Cohesive energy: theory against experiment

black P (Cmce)
- calculated, r²SCAN+rVV10: 3.55 eV/atom
- expt.: 3.43 eV per atom (black phosphorus)

MoO3 (Pnma)
- calculated, r²SCAN: 5.61 eV/atom
- expt.: 5.5367 eV per atom (rhombic, 0 K)
- expt.: 2136 kJ/mol, or 5.535 eV per atom (orthorhombic, atomization energy at 0 K)

WCl4 (C2/m)
- calculated, r²SCAN+rVV10: 3.84 eV/atom
- calculated, r²SCAN: 3.68 eV/atom
- calculated, RPA, on the r²SCAN+rVV10 structure: 3.55 eV/atom
- expt.: 3.76 eV per atom (heats of formation)

PtBr3 (R-3)
- calculated, r²SCAN+rVV10: 2.96 eV/atom
- expt.: 2.67 eV per atom (heats of formation)

Np (Pnma)
- calculated, r²SCAN: 4.36 eV/atom
- expt.: 4.55 eV per atom
- expt.: 109 kcal/mol, or 4.73 eV per atom (enthalpy of atomisation at 298 K)
- expt.: 464.8 kJ/mol, or 4.817 eV per atom (enthalpy of atomisation)
- expt.: 440 kJ/mol, or 4.56 eV per atom

ZrCl4 (P2/c)
- calculated, r²SCAN: 4.26 eV/atom
- calculated, r²SCAN+rVV10: 4.41 eV/atom
- calculated, RPA, on the r²SCAN+rVV10 structure: 4.11 eV/atom
- calculated, diffusion Monte Carlo, on the r²SCAN+rVV10 structure: 4.36 eV/atom
- expt.: 4.28 eV per atom (heats of formation)

InBr3 (C2/m)
- calculated, diffusion Monte Carlo, on the r²SCAN+rVV10 structure: 2.67 eV/atom
- calculated, r²SCAN: 2.61 eV/atom
- calculated, AFQMC, on the r²SCAN+rVV10 structure: 2.73 eV/atom
- calculated, RPA, on the r²SCAN+rVV10 structure: 2.48 eV/atom
- calculated, r²SCAN+rVV10: 2.78 eV/atom
- expt.: 2.59 eV per atom (heats of formation)

alpha-PbO
- calculated, diffusion Monte Carlo on cohesion (with LDA's fixed nodes): 4.09 eV/atom
- calculated, r²SCAN+rVV10: 4.25 eV/atom
- calculated, AFQMC: 4.295 eV/atom
- calculated, AFQMC on cohesion (with the RPA's size correction): 4.3 eV/atom
- expt.: 3.4214 eV per atom (red, 0 K)

tellurantimony (Sb2Te3)
- calculated, AFQMC, on the r²SCAN+rVV10 structure: 2.71 eV/atom
- calculated, r²SCAN+rVV10: 2.75 eV/atom
- calculated, r²SCAN: 2.51 eV/atom
- calculated, RPA, on the r²SCAN+rVV10 structure: 2.54 eV/atom
- calculated, GGA-PBE: 2.66 eV/atom
- expt.: 2.53 eV per atom (heats of formation)

Tl2Te (C2/c)
- calculated, r²SCAN+rVV10: 2.75 eV/atom
- calculated, r²SCAN: 2.51 eV/atom
- expt.: 2.22 eV per atom (heats of formation)

cuprite-type Ag2O
- calculated, r²SCAN: 3.01 eV/atom
- calculated, r²SCAN+rVV10: 3.19 eV/atom
- calculated, GGA-PBE: 2.82 eV/atom
- expt.: 849.32 kJ/mol, or 2.9342 eV per atom (enthalpy of atomisation at 298 K)
- expt.: 2.92 eV per atom (heats of formation)
- expt.: 2.9219 eV per atom (cubic, 0 K)

AlI3 (P21/c)
- calculated, diffusion Monte Carlo, on the r²SCAN+rVV10 structure: 2.71 eV/atom
- calculated, r²SCAN+rVV10: 2.76 eV/atom
- calculated, r²SCAN: 2.61 eV/atom
- calculated, RPA, on the r²SCAN+rVV10 structure: 2.52 eV/atom
- expt.: 2.46 eV per atom (heats of formation)
- expt.: 209 kcal/mol, or 2.27 eV per atom (298 K)